Calculated properties

α-quartz GeO2 (#152), (N_{O} + N_{O}) complex, charge -1, spin 1/2, about C1 symmetry, nucleus: Ge with 3 O at 1.74 to 1.76 Å and 1 N at 1.81 Å, 1.81 Å from the atom with the most spin | DFT-HSE06 (remark: this charge is never the stable one) | germanium-73 quadrupole coupling constant (QCC) 25.2 MHz | quadrupole asymmetry parameter 0.82 | spin density integrated over the atom's Voronoi cell 0.001 electrons | s-projected spin magnetization within the atom's PAW sphere -0.007 electrons | site-projected net spin of p character (PAW sphere) -0.009 electrons | d-projected spin magnetization within the atom's PAW sphere 0.009 electrons